{"formula": "WFe2CoP2", "sg": "Pmn2_1", "xc": "revTPSS", "magnetic moment per atom [μ_B/atom]": 0.2}
{"formula": "BeCr2N3", "sg": "Cmc2_1", "xc": "DFT (PBEsol)", "magnetic moment per atom [μ_B/atom]": 0.0}
{"formula": "PdZrO3", "sg": "P2_1", "xc": "DFT (r2SCAN)", "magnetic moment per atom [μ_B/atom]": 0.0}
{"formula": "BaY3InSi2", "sg": "Pmmm", "xc": "DFT (r2SCAN)", "remark": "the magnetic order is undecided", "magnetic moment per atom [μ_B/atom]": 0.0}
{"formula": "Mg2Ta8VBe36C28", "sg": "P4/mmm", "xc": "DFT (r2SCAN)", "magnetic moment per atom [μ_B/atom]": 0.0}
{"formula": "SrNi4Si", "sg": "P3", "xc": "DFT (r2SCAN)", "remark": "the magnetic order is undecided", "magnetic moment per atom [μ_B/atom]": 0.2}
{"formula": "Ba3YN3", "sg": "P2_1/m", "xc": "DFT (r2SCAN)", "magnetic moment per atom [μ_B/atom]": 0.0}
{"formula": "MoNi4P", "sg": "C2/m", "xc": "DFT (r2SCAN)", "remark": "the magnetic order is undecided", "magnetic moment per atom [μ_B/atom]": 0.2}
{"formula": "Cu2SO4", "sg": "Fddd", "xc": "r²SCAN+rVV10", "magnetic moment per atom [μ_B/atom]": 0.0}
{"formula": "Nd3Tb3CrBiTe", "sg": "P-6", "xc": "DFT (r2SCAN)", "remark": "4f moments left out", "magnetic moment per atom [μ_B/atom]": 0.1}
{"formula": "InGaO2", "sg": "R-3m", "xc": "DFT (r2SCAN)", "magnetic moment per atom [μ_B/atom]": 0.0}
{"formula": "double perovskite La2NiRuO6", "xc": "r²SCANh", "magnetic moment per atom [μ_B/atom]": 0.0}
{"formula": "ThCo2", "sg": "I4_1/amd", "xc": "DFT (r2SCAN)", "remark": "the magnetic order is undecided", "magnetic moment per atom [μ_B/atom]": 0.0}
{"formula": "ZnFeO2", "sg": "Pna2_1", "xc": "r²SCANh", "remark": "the magnetic order is undecided", "magnetic moment per atom [μ_B/atom]": 0.0}
{"formula": "LaPtAl", "sg": "P-6m2", "xc": "DFT (r2SCAN)", "magnetic moment per atom [μ_B/atom]": 0.0}
{"formula": "Sc2Ir2B", "sg": "C2/c", "xc": "DFT (r2SCAN)", "magnetic moment per atom [μ_B/atom]": 0.0}